Computed values

Formula & Symmetry & System & Method & Remark & Result \\
\hline
restructured bare β-Si$_{3}$N$_{4}$(0001) surface & - & one impact of a neutral 25 eV H atom, along the normal, targeting a point 0.1 Å from the highest Si, on a line 0.10 Å from Si 0.6 Å below the top and 1.66 Å from N at the top, slab at 0 K & r2SCAN molecular dynamics & the pseudopotentials make the closest collision's repulsion too low; one trajectory, not a mean & maximum depth d$_{max}$ of H below the topmost host atom (negative above it) -0.05 Å; distance of closest approach between the projectile and any N atom 1.68 Å; distance of closest approach between the projectile and any Si atom 0.69 Å; highest single-atom silicon recoil energy in the target 2.73 eV; highest single-atom nitrogen recoil energy in the target 0.68 eV \\
oxidation of the Ge-Ge bond of cluster-model germanium, GeH(GeH$_{3}$)(OH)-GeH$_{3}$, by H$_{2}$O$_{2}$ with added HCl in water & - & 3 extra waters included explicitly, relative to the preassociated etchant at 1 M, multistep oxidation path & LC-ωPBE-D3(BJ)/SMD//B3LYP-D4 & this method missed its lab check & complexation free energy at 25 °C (reactant complex minus separated reactants) 1.7 kJ/mol; free energy of intermediate 1 (adduct) at 25 °C with respect to the separated reactants 10.4 kJ/mol; relative Gibbs energy of the adduct INT2 (25 °C, separated reactants as zero) 30.3 kJ/mol; Gibbs energy of the third transition state relative to the separated reactants (2 Ge-O bonds form, Ge-Ge breaks, O-O breaks and H transfer, 25 °C) 142.7 kJ/mol; product-complex free energy at 25 °C, referenced to the free reactants -366.6 kJ/mol \\
Si(110) slab with H atoms on the remaining surface sites & - & band of the bend of SiH bonded to three Si (4 modes per cell) beside the reacting site before the step SiH2Cl2(g) → SiH2Cl* + Cl* (at two bonded surface atoms (bare Ge and bare Ge)), slab model with a cell area of 1.3 nm² & rev-vdW-DF2 & not checked against measurements & IR intensity per cell with the field normal to the surface 1.6 km/mol \\
sapphire (Al$_{2}$O$_{3}$) & - & complex formed by substitutional Ca on the Al site and substitutional Si on the Al site, charge 0, atom: O with 1 Si at 1.83 Å, 2 Al at 1.84 to 1.90 Å and 1 Ca at 2.33 Å, 1.8 Å from the defect & PBEsol ΔSCF on r2SCAN geometries & such values missed their lab check & O 1s core-level shift (CLS) referenced to the ideal bulk crystal -0.05 eV \\
bare a-HfO$_{2}$ modified by 2:1 Br-for-O replacement (0.8/nm²) & - & recoil ejection of Hf from the surface, 0 K, 1.19 nm² cell, Hf kicked outward along the normal, 5 Hf-O and 1 Hf-Br bonds to the surface, 1.65 Å below the topmost atom & r2SCAN molecular dynamics & not checked against measurements; a learned potential made the glass & estimated outward kinetic energy of the ejected HfBrO$_{2}$ after a recoil of 19.2 eV 0.56 eV; estimated outward kinetic energy of the ejected HfBrO$_{2}$ after a recoil of 20.57 eV 3 eV; estimated outward kinetic energy of the ejected HfO$_{2}$ after a recoil of 33.35 eV 13.42 eV \\
pristine Al(111) slab & - & band of the rock of CH3 bonded to N (the 3rd highest in wavenumber of 4 such; 2 modes per cell) at the reacting site after the step SiMe3(NMe2) → SiMe3* + NMe2*, slab model with a cell area of 1.1 nm² & PBEsol & such values missed their lab check in r2SCAN+rVV10; the product may have lower forms & intensity-weighted mean harmonic frequency 1035 1/cm \\
α-In$_{2}$Se$_{3}$-type monolayer In$_{2}$S$_{2}$Se (S-In-S-In-Se, bottom to top) & - & relaxed from polar initial positions, fourfold metal on the lower side, sixfold on the upper & r2SCAN+rVV10 & not checked against measurements; another form is lower than the polar one & minimum In–S distance for 4-fold coordinated In 2.39 Å; maximum In–S bond length for In with coordination number 4 2.53 Å; In-Se distance for In with 6 neighbors 2.64 Å; In-S distance for In with 6 neighbors 2.78 Å \\
a parallel bilayer of CdI2-type ZnBr2 on PtSe2 midway between AbC AbC and AbC BcA stacking & - & sites lettered from the bottom, anions in capitals, strained to a common lattice & HSE06-D3(BJ) on r2SCAN+rVV10 geometries & not checked against measurements; sensitive to the layer spacing, which this method didn't relax & stacking energy relative to AbC AbC 21.42 meV per unit cell \\
clean C54-TiSi$_{2}$(001) & - & C atom (bonded to 2 H, and to 2 Si and Ti of the surface) of intact adsorbed CH2, adsorbate coverage of 0.64 per nm² & PBEsol ΔSCF on r2SCAN+rVV10 geometries & not checked against measurements; the thin slab distorts; the surface is metastable, as it has a lower form & C 1s BE shift from C with 4 bonded H neighbors in CH$_{4}$ vapor (WF of the adsorbate-free surface added) -2.52 eV \\
GaAs & - & substitutional vanadium on the Ga site, ground-state configuration in each charge state & r²SCAN & - & minimum eigenvalue of the elastic dipole tensor P(q = -1), electron chemical potential at the VBM (positive for a defect that expands the host) 0.5 eV; elastic dipole tensor, middle principal component, q = -1, E$_{F}$ at VBM, positive if the defect expands the lattice 0.5 eV; largest eigenvalue of the defect force-dipole tensor at charge -1, with the Fermi level at the valence band edge (positive when the defect expands the lattice) 4.4 eV \\
the gas-phase protolysis GeH4 + PH3 → GeH3PH2 + H2 & - & - & transition-state theory with Eckart tunneling on ωB97M-V//ωB97X-D3(BJ) & this method missed its lab check on rates & log₁₀ of the rate coefficient in cm³ molecule⁻¹ s⁻¹ at 100 °C in the high-pressure limit -47.5; log₁₀ of the rate coefficient in cm³ molecule⁻¹ s⁻¹ at 200 °C in the high-pressure limit -40.4; log₁₀ of the rate coefficient in cm³ molecule⁻¹ s⁻¹ at 300 °C in the high-pressure limit -35.5; log₁₀ of the rate coefficient in cm³ molecule⁻¹ s⁻¹ at 400 °C in the high-pressure limit -31.9 \\
cubic Y$_{2}$O$_{3}$ & Ia-3 & complex formed by interstitial H and a native O interstitial, charge 0, spin 1/2, about C1 symmetry, nucleus: O with 1 O at 2.23 Å and 4 Y at 2.25 to 2.47 Å, part of the defect and with the most spin & HSE06 & this charge is never the stable one & ¹⁷O A-tensor eigenvalue of smallest magnitude 42.2 MHz; ¹⁷O principal hyperfine coupling constant (middle by magnitude) 43.3 MHz; principal component of A(¹⁷O) with the largest absolute value -245 MHz; A$_{iso}$^core(¹⁷O) 81.8 MHz \\